1. underdense amorphous InGaZnO4 of density 5.24 g/cm³, In atom (bonded to 5 O; to 6 O without the defect; 3.80 Å from the defect) at interstitial H (charge +1; as a hydroxyl; nearest metals Zn at 2.6 Å, Zn at 2.6 Å, In at 2.8 Å, In at 2.9 Å and Ga at 3.2 Å): r²SCAN (remark: not checked against measurements; a learned potential made the glass; without the cell's charged background, about 0.2 eV higher per unit of positive charge; with the core hole its sign may differ) initial-state In 1s binding-energy shift (relative to its element's mean in the defect-free film) -0.24 eV, initial-state In 1s binding-energy shift (relative to the same atom without the defect) -0.06 eV
2. amorphous In-Ga-Zn oxide (In:Ga:Zn = 2:1:1), In atom (bonded to 5 O; 2.54 Å from the defect) at interstitial H (charge +1; as a hydroxyl; nearest metals Zn at 2.5 Å, In at 2.5 Å, In at 2.6 Å, Ga at 2.7 Å and In at 3.1 Å): r²SCAN (remark: not checked against measurements; a learned potential made the glass; without the cell's charged background, about 0.2 eV higher per unit of positive charge; with the core hole its sign may differ) initial-state In 1s binding-energy shift (relative to its element's mean in the defect-free film) -0.09 eV, initial-state In 1s binding-energy shift (relative to the same atom without the defect) 0.01 eV